Bi₂OS₂ (space group Cmc2₁)
functional: mBEEF
atomic volume: 23.2 Å³/atom

MgLa₂TiO₆ (space group R3̄)
functional: DD-r2SCANH
calculated band gap Eg: 5.63 eV

tin carbide (space group R3m)
functional: DD-r2SCANH
calculated Eg (direct): 1.592 eV

AuIn₃P₂Se₂ (space group P4̄m2)
functional: r²SCAN
ΔEf: -0.37 eV/atom

AuAgIn₄ (space group P4/mmm)
functional: HSE
remark: without LO-TO splitting
maximum zone-center phonon frequency (no LO-TO splitting): 145 cm^-1

Fe₂Zn₂OSe₃ (space group C222), on the lattice of Fe2Zn2OTe3
functional: PET-OMat-S (machine-learned potential)
maximum phonon frequency at Γ (simulation cell): 300.9 cm^-1

TiAlCo2 (space group P4/mmm)
functional: EAM (force field)
maximum phonon frequency at Γ (simulation cell): 337.9 cm^-1
E_mix (ref. TiCo and AlCo, both Pm3̄m): 9.306 meV atom⁻¹

antimony sulfobromide (space group P3m1), on the lattice of InSBr
functional: SG4
calculated band gap Eg: 1.18 eV
measured: unstrained SbSBr (Pnma): optical gap 2.2 eV (approximate, light absorption)